Relaxed structures from a DFT study of a neutral S atom on Si's site in clean Si(001)-2×1, strained by −3.0% in its plane

They can include metastable forms and reference structures, such as a clean host or a free molecule. Learned potentials proposed many of the starting structures, and made any amorphous part.

A slab (H32SSi223), relaxed in r2SCAN+rVV10 with the first 64 atoms held:
256
Lattice="14.9135 0 0 0 14.9135 0 0 0 32.5" pbc="T T F"
H 1.111 1.864 6
H 2.618 1.864 6
H 4.839 1.864 6
H 6.346 1.864 6
H 8.568 1.864 6
H 10.074 1.864 6
H 12.296 1.864 6
H 13.803 1.864 6
H 1.111 5.593 6
H 2.618 5.593 6
H 4.839 5.593 6
H 6.346 5.593 6
H 8.568 5.593 6
H 10.074 5.593 6
H 12.296 5.593 6
H 13.803 5.593 6
H 1.111 9.321 6
H 2.618 9.321 6
H 4.839 9.321 6
H 6.346 9.321 6
H 8.568 9.321 6
H 10.074 9.321 6
H 12.296 9.321 6
H 13.803 9.321 6
H 1.111 13.049 6
H 2.618 13.049 6
H 4.839 13.049 6
H 6.346 13.049 6
H 8.568 13.049 6
H 10.074 13.049 6
H 12.296 13.049 6
H 13.803 13.049 6
Si 0 1.864 6.993
Si 3.728 1.864 6.993
Si 7.457 1.864 6.993
Si 11.185 1.864 6.993
Si 0 5.593 6.993
Si 3.728 5.593 6.993
Si 7.457 5.593 6.993
Si 11.185 5.593 6.993
Si 0 9.321 6.993
Si 3.728 9.321 6.993
Si 7.457 9.321 6.993
Si 11.185 9.321 6.993
Si 0 13.049 6.993
Si 3.728 13.049 6.993
Si 7.457 13.049 6.993
Si 11.185 13.049 6.993
Si 0 0 8.38
Si 3.728 0 8.38
Si 7.457 0 8.38
Si 11.185 0 8.38
Si 0 3.728 8.38
Si 3.728 3.728 8.38
Si 7.457 3.728 8.38
Si 11.185 3.728 8.38
Si 0 7.457 8.38
Si 3.728 7.457 8.38
Si 7.457 7.457 8.38
Si 11.185 7.457 8.38
Si 0 11.185 8.38
Si 3.728 11.185 8.38
Si 7.457 11.185 8.38
Si 11.185 11.185 8.38
Si 1.863 0 9.764
Si 5.593 0 9.771
Si 9.322 0 9.764
Si 13.05 0.001 9.771
Si 1.864 3.727 9.765
Si 5.592 3.728 9.772
Si 9.321 3.728 9.764
Si 13.049 3.729 9.772
Si 1.864 7.457 9.764
Si 5.593 7.457 9.772
Si 9.321 7.457 9.764
Si 13.05 7.457 9.772
Si 1.864 11.185 9.764
Si 5.592 11.186 9.771
Si 9.321 11.186 9.764
Si 13.049 11.186 9.772
Si 9.322 1.863 11.149
Si 1.863 5.592 11.149
Si 9.323 5.592 11.15
Si 1.862 9.321 11.149
Si 9.322 9.321 11.149
Si 9.323 13.05 11.15
Si 1.861 13.05 11.149
Si 1.862 1.863 11.15
Si 5.593 1.863 11.163
Si 13.05 1.864 11.163
Si 5.593 5.592 11.163
Si 13.05 5.593 11.163
Si 5.593 9.321 11.163
Si 13.05 9.321 11.163
Si 5.593 13.05 11.163
Si 13.05 13.051 11.162
Si 0.006 1.863 12.548
Si 3.719 1.862 12.544
Si 7.466 1.862 12.544
Si 11.179 1.862 12.545
Si 0.008 5.591 12.548
Si 3.719 5.592 12.544
Si 7.466 5.592 12.544
Si 11.179 5.592 12.546
Si 0.007 9.322 12.548
Si 3.719 9.322 12.543
Si 7.466 9.323 12.544
Si 11.178 9.321 12.545
Si 0.006 13.051 12.547
Si 3.718 13.051 12.542
Si 7.466 13.051 12.544
Si 11.18 13.051 12.546
Si 0.008 0 13.941
Si 3.71 -0.001 13.936
Si 7.47 -0.001 13.936
Si 11.172 0 13.938
Si 0.016 3.727 13.938
Si 3.717 3.727 13.931
Si 7.478 3.727 13.933
Si 11.18 3.726 13.934
Si 0.009 7.456 13.937
Si 3.709 7.458 13.931
Si 7.468 7.457 13.932
Si 11.171 7.457 13.935
Si 0.011 11.188 13.937
Si 3.712 11.188 13.929
Si 7.476 11.187 13.933
Si 11.178 11.186 13.934
Si 5.589 -0.001 15.296
Si 5.598 3.724 15.29
Si 9.33 3.723 15.348
Si 13.054 3.722 15.304
Si 5.587 7.46 15.291
Si 9.318 7.457 15.348
Si 13.045 7.454 15.303
Si 1.864 11.192 15.347
Si 5.592 11.193 15.287
Si 9.329 11.19 15.348
Si 13.05 11.182 15.306
Si 13.045 14.909 15.308
Si 1.86 0.003 15.355
Si 1.87 3.726 15.351
Si 1.86 7.459 15.351
Si 9.321 14.911 15.352
Si 5.598 1.863 16.674
Si 13.058 1.86 16.69
Si 1.864 5.591 16.748
Si 5.593 5.591 16.662
Si 9.33 5.59 16.743
Si 13.049 5.587 16.681
Si 1.851 9.328 16.744
Si 5.584 9.331 16.661
Si 9.324 9.325 16.743
Si 13.046 9.316 16.686
Si 5.591 13.049 16.676
Si 13.04 13.044 16.691
Si 1.872 1.867 16.757
Si 9.334 1.861 16.752
Si 9.325 13.049 16.755
Si 1.86 13.052 16.753
Si 11.23 1.849 18.115
Si 3.777 1.869 18.109
Si 7.428 1.853 18.095
Si 14.889 1.862 18.116
Si 3.772 5.597 18.092
Si 7.422 5.587 18.082
Si 11.222 5.583 18.109
Si 14.879 5.583 18.104
Si 3.756 9.348 18.084
Si 7.414 9.344 18.077
Si 11.215 9.312 18.111
Si 14.874 9.317 18.113
Si 11.215 13.045 18.126
Si 14.873 13.043 18.109
Si 3.764 13.069 18.102
Si 7.419 13.053 18.1
Si 7.417 7.471 19.438
Si 3.823 0.011 19.508
Si 3.781 3.742 19.493
Si 7.394 3.725 19.472
Si 11.243 3.718 19.498
Si 14.851 3.728 19.507
Si 11.257 7.445 19.505
Si 14.866 7.443 19.495
Si 3.781 7.477 19.456
Si 3.75 11.206 19.485
Si 7.37 11.191 19.492
Si 11.205 11.169 19.509
Si 14.82 11.18 19.505
Si 7.436 14.908 19.495
Si 11.265 14.906 19.523
Si 14.882 14.905 19.5
Si 1.897 0 20.775
Si 1.867 3.734 20.78
Si 9.302 3.65 20.758
Si 9.309 7.442 20.757
Si 1.883 7.455 20.763
Si 1.832 11.197 20.773
Si 9.276 11.168 20.789
Si 9.341 14.897 20.803
Si 5.614 7.518 20.914
Si 5.645 0.025 20.999
Si 5.601 3.706 20.982
Si 13.042 3.708 21.002
Si 13.07 7.427 21.003
Si 5.551 11.229 20.978
Si 13.007 11.168 21.006
Si 13.091 14.907 21.006
Si 9.465 5.541 22.049
Si 1.893 1.865 22.141
Si 1.935 5.603 22.148
Si 1.844 9.321 22.121
Si 9.368 1.834 22.187
Si 9.292 9.287 22.155
Si 9.32 13.023 22.165
Si 1.868 13.055 22.156
Si 5.573 5.651 22.289
Si 13.052 1.851 22.438
Si 13.048 5.567 22.435
Si 13.034 9.29 22.423
Si 5.549 9.35 22.371
Si 13.049 13.035 22.424
Si 5.608 13.078 22.432
Si 5.658 1.874 22.453
S 7.64 5.639 23.435
Si 3.672 1.759 23.687
Si 11.098 1.86 23.716
Si 0.12 1.98 23.691
Si 0.133 5.455 23.703
Si 11.07 5.535 23.733
Si 3.717 5.744 23.743
Si 3.609 9.228 23.675
Si 11.061 9.182 23.706
Si 0.088 9.418 23.702
Si 7.467 9.5 23.694
Si 0.093 12.925 23.717
Si 7.565 12.991 23.729
Si 3.648 13.197 23.716
Si 11.101 13.165 23.72
Si 7.613 2.07 23.75
Si 8.543 7.575 24.28
Si 1.019 7.442 24.443
Si 2.734 11.216 24.443
Si 8.506 0.068 24.467
Si 2.801 3.744 24.451
Si 10.195 11.183 24.453
Si 1.005 14.909 24.45
Si 10.532 3.702 25.031
Si 3.206 0.03 25.243
Si 10.703 0.04 25.192
Si 0.598 3.718 25.237
Si 8.156 3.881 25.231
Si 10.634 7.363 25.197
Si 3.221 7.502 25.248
Si 0.538 11.169 25.235
Si 7.992 11.206 25.243

A slab (H32SSi223), relaxed in r2SCAN+rVV10 with the first 64 atoms held:
256
Lattice="14.9135 0 0 0 14.9135 0 0 0 32.5" pbc="T T F"
H 1.111 1.864 6
H 2.618 1.864 6
H 4.839 1.864 6
H 6.346 1.864 6
H 8.568 1.864 6
H 10.074 1.864 6
H 12.296 1.864 6
H 13.803 1.864 6
H 1.111 5.593 6
H 2.618 5.593 6
H 4.839 5.593 6
H 6.346 5.593 6
H 8.568 5.593 6
H 10.074 5.593 6
H 12.296 5.593 6
H 13.803 5.593 6
H 1.111 9.321 6
H 2.618 9.321 6
H 4.839 9.321 6
H 6.346 9.321 6
H 8.568 9.321 6
H 10.074 9.321 6
H 12.296 9.321 6
H 13.803 9.321 6
H 1.111 13.049 6
H 2.618 13.049 6
H 4.839 13.049 6
H 6.346 13.049 6
H 8.568 13.049 6
H 10.074 13.049 6
H 12.296 13.049 6
H 13.803 13.049 6
Si 0 1.864 6.993
Si 3.728 1.864 6.993
Si 7.457 1.864 6.993
Si 11.185 1.864 6.993
Si 0 5.593 6.993
Si 3.728 5.593 6.993
Si 7.457 5.593 6.993
Si 11.185 5.593 6.993
Si 0 9.321 6.993
Si 3.728 9.321 6.993
Si 7.457 9.321 6.993
Si 11.185 9.321 6.993
Si 0 13.049 6.993
Si 3.728 13.049 6.993
Si 7.457 13.049 6.993
Si 11.185 13.049 6.993
Si 0 0 8.38
Si 3.728 0 8.38
Si 7.457 0 8.38
Si 11.185 0 8.38
Si 0 3.728 8.38
Si 3.728 3.728 8.38
Si 7.457 3.728 8.38
Si 11.185 3.728 8.38
Si 0 7.457 8.38
Si 3.728 7.457 8.38
Si 7.457 7.457 8.38
Si 11.185 7.457 8.38
Si 0 11.185 8.38
Si 3.728 11.185 8.38
Si 7.457 11.185 8.38
Si 11.185 11.185 8.38
Si 1.864 -0.001 9.764
Si 5.593 -0.001 9.772
Si 9.321 -0.001 9.764
Si 1.864 3.728 9.764
Si 5.592 3.728 9.772
Si 9.321 3.728 9.764
Si 13.049 3.728 9.772
Si 1.864 7.457 9.764
Si 5.593 7.457 9.772
Si 9.321 7.457 9.764
Si 13.049 7.457 9.772
Si 1.864 11.186 9.764
Si 5.592 11.186 9.772
Si 9.321 11.186 9.764
Si 13.049 11.187 9.772
Si 13.049 14.912 9.771
Si 1.864 1.863 11.149
Si 9.322 1.863 11.149
Si 1.863 5.593 11.149
Si 9.322 5.592 11.149
Si 1.863 9.322 11.149
Si 9.321 9.322 11.149
Si 5.593 1.863 11.163
Si 13.05 1.862 11.162
Si 5.593 5.593 11.163
Si 13.049 5.593 11.163
Si 5.592 9.322 11.163
Si 13.049 9.323 11.162
Si 1.865 13.049 11.15
Si 5.593 13.049 11.165
Si 9.32 13.05 11.15
Si 13.049 13.049 11.166
Si 0.008 1.863 12.545
Si 3.72 1.862 12.544
Si 7.466 1.862 12.544
Si 11.178 1.86 12.544
Si 0.008 5.593 12.545
Si 3.72 5.593 12.544
Si 7.465 5.592 12.544
Si 11.178 5.592 12.545
Si 0.007 9.325 12.544
Si 3.719 9.323 12.544
Si 7.465 9.323 12.544
Si 11.177 9.322 12.545
Si 3.72 13.049 12.548
Si 7.465 13.049 12.548
Si 11.175 13.048 12.547
Si 0.01 13.051 12.547
Si 0.017 0.001 13.938
Si 3.712 0 13.938
Si 7.471 0 13.937
Si 0.015 3.727 13.932
Si 3.716 3.727 13.931
Si 7.477 3.726 13.932
Si 11.177 3.725 13.931
Si 0.008 7.46 13.931
Si 3.709 7.459 13.932
Si 7.47 7.458 13.931
Si 11.171 7.458 13.932
Si 0.013 11.187 13.937
Si 3.714 11.185 13.936
Si 7.473 11.185 13.938
Si 11.168 11.184 13.938
Si 11.172 14.912 13.937
Si 5.592 -0.001 15.299
Si 1.866 3.726 15.346
Si 5.596 3.723 15.29
Si 9.329 3.721 15.347
Si 13.052 3.724 15.297
Si 1.857 7.464 15.347
Si 5.589 7.462 15.29
Si 9.319 7.459 15.347
Si 13.047 7.461 15.297
Si 5.593 11.186 15.299
Si 13.047 11.19 15.297
Si 13.051 14.909 15.297
Si 1.865 0.004 15.36
Si 1.865 11.189 15.353
Si 9.32 11.181 15.36
Si 9.32 14.909 15.353
Si 5.597 1.865 16.678
Si 13.059 1.858 16.675
Si 1.85 5.594 16.737
Si 5.593 5.593 16.658
Si 9.335 5.591 16.738
Si 13.049 5.592 16.669
Si 5.588 9.32 16.678
Si 13.039 9.327 16.675
Si 5.593 13.049 16.678
Si 13.049 13.049 16.683
Si 1.871 1.873 16.761
Si 9.332 1.861 16.753
Si 1.852 9.324 16.752
Si 9.314 9.312 16.761
Si 9.326 13.047 16.757
Si 1.86 13.051 16.757
Si 11.237 1.848 18.102
Si 3.78 1.866 18.116
Si 7.424 1.85 18.1
Si 14.881 1.864 18.11
Si 3.76 5.598 18.072
Si 7.425 5.587 18.072
Si 11.228 5.595 18.101
Si 14.871 5.59 18.101
Si 3.76 9.336 18.099
Si 7.405 9.319 18.116
Si 11.218 9.321 18.11
Si 14.862 9.336 18.102
Si 7.42 13.042 18.102
Si 14.873 13.047 18.113
Si 3.766 13.057 18.102
Si 11.226 13.051 18.114
Si 3.801 0.002 19.505
Si 14.874 0 19.5
Si 7.429 3.738 19.472
Si 11.264 3.721 19.471
Si 14.842 3.73 19.499
Si 3.767 3.758 19.485
Si 3.756 7.448 19.47
Si 7.418 7.427 19.485
Si 11.256 7.455 19.5
Si 14.835 7.464 19.47
Si 3.759 11.194 19.492
Si 7.385 11.183 19.504
Si 11.225 11.185 19.5
Si 14.831 11.188 19.513
Si 7.426 14.904 19.492
Si 11.268 14.91 19.514
Si 9.348 3.703 20.744
Si 1.838 7.482 20.743
Si 1.881 -0.001 20.784
Si 1.854 3.722 20.773
Si 9.331 7.463 20.774
Si 1.845 11.201 20.784
Si 9.304 11.186 20.784
Si 9.34 14.898 20.785
Si 5.603 3.704 20.936
Si 5.581 7.481 20.935
Si 5.624 0.012 20.983
Si 13.083 0.003 21.012
Si 13.037 3.733 21.005
Si 13.062 7.451 21.005
Si 5.562 11.173 20.982
Si 13.016 11.182 21.012
Si 1.877 1.865 22.145
Si 9.338 1.859 22.127
Si 1.827 5.616 22.082
Si 9.36 5.569 22.084
Si 1.848 9.327 22.126
Si 9.309 9.321 22.145
Si 9.321 13.041 22.165
Si 1.863 13.057 22.166
S 5.592 5.594 22.349
Si 5.615 1.883 22.432
Si 13.056 1.875 22.435
Si 13.05 5.592 22.439
Si 5.572 9.302 22.431
Si 13.044 9.309 22.435
Si 5.593 13.049 22.428
Si 13.05 13.049 22.433
Si 3.65 1.76 23.688
Si 11.078 1.777 23.692
Si 0.117 1.979 23.706
Si 7.585 1.963 23.684
Si 7.669 5.373 23.683
Si 0.12 5.473 23.701
Si 11.067 5.71 23.701
Si 3.521 5.808 23.676
Si 3.602 9.223 23.681
Si 11.069 9.205 23.706
Si 0.108 9.408 23.692
Si 7.537 9.423 23.689
Si 0.091 12.924 23.724
Si 7.545 12.907 23.719
Si 3.64 13.191 23.719
Si 11.094 13.174 23.723
Si 2.791 3.75 24.439
Si 8.398 7.434 24.441
Si 10.182 3.746 24.52
Si 1.008 7.438 24.513
Si 2.733 11.211 24.458
Si 10.188 11.192 24.46
Si 0.998 14.905 24.461
Si 8.452 14.887 24.457
Si 3.204 0.03 25.243
Si 10.646 0.026 25.226
Si 0.597 3.729 25.231
Si 10.592 7.456 25.231
Si 0.538 11.159 25.227
Si 7.982 11.154 25.243
Si 7.945 3.672 25.284
Si 3.244 7.511 25.278

A slab (H32SSi223), relaxed in r2SCAN+rVV10 with the first 64 atoms held:
256
Lattice="14.9135 0 0 0 14.9135 0 0 0 32.5" pbc="T T F"
H 1.111 1.864 6
H 2.618 1.864 6
H 4.839 1.864 6
H 6.346 1.864 6
H 8.568 1.864 6
H 10.074 1.864 6
H 12.296 1.864 6
H 13.803 1.864 6
H 1.111 5.593 6
H 2.618 5.593 6
H 4.839 5.593 6
H 6.346 5.593 6
H 8.568 5.593 6
H 10.074 5.593 6
H 12.296 5.593 6
H 13.803 5.593 6
H 1.111 9.321 6
H 2.618 9.321 6
H 4.839 9.321 6
H 6.346 9.321 6
H 8.568 9.321 6
H 10.074 9.321 6
H 12.296 9.321 6
H 13.803 9.321 6
H 1.111 13.049 6
H 2.618 13.049 6
H 4.839 13.049 6
H 6.346 13.049 6
H 8.568 13.049 6
H 10.074 13.049 6
H 12.296 13.049 6
H 13.803 13.049 6
Si 0 1.864 6.993
Si 3.728 1.864 6.993
Si 7.457 1.864 6.993
Si 11.185 1.864 6.993
Si 0 5.593 6.993
Si 3.728 5.593 6.993
Si 7.457 5.593 6.993
Si 11.185 5.593 6.993
Si 0 9.321 6.993
Si 3.728 9.321 6.993
Si 7.457 9.321 6.993
Si 11.185 9.321 6.993
Si 0 13.049 6.993
Si 3.728 13.049 6.993
Si 7.457 13.049 6.993
Si 11.185 13.049 6.993
Si 0 0 8.38
Si 3.728 0 8.38
Si 7.457 0 8.38
Si 11.185 0 8.38
Si 0 3.728 8.38
Si 3.728 3.728 8.38
Si 7.457 3.728 8.38
Si 11.185 3.728 8.38
Si 0 7.457 8.38
Si 3.728 7.457 8.38
Si 7.457 7.457 8.38
Si 11.185 7.457 8.38
Si 0 11.185 8.38
Si 3.728 11.185 8.38
Si 7.457 11.185 8.38
Si 11.185 11.185 8.38
Si 1.864 -0.001 9.764
Si 5.593 -0.001 9.772
Si 9.321 -0.001 9.763
Si 1.864 3.728 9.764
Si 5.593 3.728 9.772
Si 9.321 3.728 9.764
Si 13.049 3.728 9.772
Si 1.864 7.457 9.764
Si 5.593 7.457 9.772
Si 9.321 7.457 9.764
Si 13.049 7.457 9.772
Si 1.864 11.186 9.763
Si 5.592 11.186 9.772
Si 9.321 11.186 9.764
Si 13.049 11.187 9.772
Si 13.049 14.912 9.772
Si 1.863 1.864 11.148
Si 9.322 1.863 11.148
Si 1.863 5.593 11.148
Si 9.322 5.593 11.148
Si 1.863 9.322 11.148
Si 9.322 9.322 11.148
Si 1.864 13.049 11.149
Si 9.321 13.049 11.149
Si 5.593 1.863 11.163
Si 13.05 1.863 11.162
Si 5.593 5.593 11.163
Si 13.049 5.593 11.163
Si 5.592 9.322 11.163
Si 13.049 9.323 11.162
Si 5.593 13.049 11.166
Si 13.049 13.049 11.168
Si 0.008 1.862 12.545
Si 3.719 1.862 12.543
Si 7.467 1.862 12.543
Si 11.178 1.861 12.544
Si 0.008 5.592 12.546
Si 3.719 5.593 12.544
Si 7.466 5.592 12.544
Si 11.177 5.593 12.546
Si 0.007 9.324 12.544
Si 3.718 9.324 12.543
Si 7.466 9.323 12.543
Si 11.177 9.323 12.545
Si 0.011 13.049 12.548
Si 7.466 13.048 12.548
Si 11.174 13.049 12.548
Si 3.719 13.051 12.548
Si 0.017 0 13.938
Si 3.711 0.002 13.938
Si 7.474 0 13.936
Si 11.171 0 13.938
Si 0.015 3.726 13.933
Si 3.715 3.727 13.931
Si 7.479 3.726 13.931
Si 11.177 3.726 13.931
Si 0.008 7.46 13.931
Si 3.706 7.459 13.931
Si 7.47 7.458 13.931
Si 11.17 7.46 13.933
Si 0.014 11.185 13.938
Si 3.711 11.185 13.936
Si 7.474 11.183 13.938
Si 11.168 11.185 13.938
Si 5.593 -0.001 15.294
Si 1.866 3.725 15.348
Si 5.597 3.723 15.287
Si 9.329 3.723 15.349
Si 13.052 3.724 15.297
Si 1.856 7.462 15.349
Si 5.588 7.462 15.287
Si 9.319 7.46 15.349
Si 13.046 7.461 15.297
Si 5.592 11.186 15.294
Si 13.047 11.19 15.298
Si 13.051 14.909 15.298
Si 1.864 0.005 15.361
Si 9.321 -0.001 15.357
Si 1.864 11.187 15.357
Si 9.321 11.181 15.361
Si 5.601 1.864 16.674
Si 13.06 1.858 16.675
Si 1.849 5.593 16.74
Si 5.592 5.593 16.654
Si 9.336 5.592 16.74
Si 13.049 5.593 16.669
Si 5.584 9.321 16.674
Si 13.038 9.327 16.675
Si 5.593 13.049 16.672
Si 13.049 13.049 16.684
Si 1.87 1.872 16.764
Si 9.334 1.865 16.758
Si 1.851 9.321 16.758
Si 9.315 9.313 16.765
Si 9.327 13.048 16.758
Si 1.858 13.051 16.758
Si 11.24 1.849 18.106
Si 3.785 1.86 18.109
Si 7.423 1.856 18.104
Si 14.879 1.869 18.115
Si 3.762 5.594 18.07
Si 7.423 5.591 18.07
Si 11.23 5.594 18.103
Si 14.868 5.591 18.103
Si 3.762 9.33 18.104
Si 7.4 9.325 18.11
Si 11.22 9.316 18.115
Si 14.858 9.336 18.106
Si 7.418 13.047 18.097
Si 11.227 13.047 18.116
Si 3.767 13.052 18.097
Si 14.872 13.052 18.116
Si 14.869 0.005 19.505
Si 3.769 3.749 19.477
Si 7.428 3.745 19.474
Si 11.269 3.722 19.476
Si 14.841 3.734 19.506
Si 3.757 7.441 19.473
Si 7.415 7.435 19.478
Si 11.257 7.451 19.506
Si 14.829 7.463 19.476
Si 3.76 11.194 19.492
Si 7.381 11.19 19.497
Si 11.23 11.18 19.505
Si 14.834 11.192 19.514
Si 3.805 14.908 19.497
Si 7.426 14.905 19.491
Si 11.265 14.907 19.514
Si 9.349 3.705 20.74
Si 1.836 7.481 20.74
Si 1.886 0 20.774
Si 1.862 3.727 20.767
Si 9.323 7.458 20.768
Si 1.848 11.194 20.786
Si 9.3 11.185 20.775
Si 9.338 14.905 20.785
Si 5.598 3.708 20.94
Si 5.585 7.477 20.94
Si 5.623 0.011 20.98
Si 13.075 0.009 21.016
Si 13.039 3.74 21.018
Si 13.059 7.445 21.018
Si 5.563 11.174 20.98
Si 13.025 11.177 21.016
Si 1.875 1.867 22.136
Si 9.343 1.864 22.127
Si 1.807 5.614 22.078
Si 9.378 5.571 22.08
Si 1.842 9.321 22.127
Si 9.31 9.318 22.136
Si 9.321 13.04 22.161
Si 1.865 13.059 22.16
S 5.591 5.592 22.324
Si 5.616 1.88 22.432
Si 13.033 1.878 22.445
Si 5.57 9.305 22.433
Si 13.067 9.308 22.445
Si 5.593 13.049 22.428
Si 13.05 13.049 22.434
Si 13.05 5.593 22.471
Si 3.646 1.77 23.689
Si 11.048 1.831 23.707
Si 0.109 1.963 23.693
Si 7.586 1.968 23.682
Si 7.694 5.35 23.699
Si 0.139 5.503 23.713
Si 11.047 5.684 23.713
Si 3.495 5.834 23.693
Si 3.599 9.216 23.682
Si 11.077 9.223 23.692
Si 0.138 9.354 23.708
Si 7.54 9.412 23.689
Si 0.091 12.914 23.728
Si 7.546 12.905 23.723
Si 3.639 13.192 23.722
Si 11.095 13.185 23.729
Si 2.763 3.759 24.431
Si 8.423 7.425 24.436
Si 2.719 11.209 24.446
Si 1.008 14.896 24.449
Si 8.466 14.888 24.446
Si 10.178 11.204 24.45
Si 10.242 3.763 24.748
Si 0.942 7.423 24.752
Si 3.21 0.035 25.245
Si 10.657 0.046 25.217
Si 0.576 3.719 25.205
Si 10.612 7.468 25.206
Si 0.529 11.141 25.217
Si 7.975 11.148 25.245
Si 7.897 3.665 25.312
Si 3.289 7.516 25.308
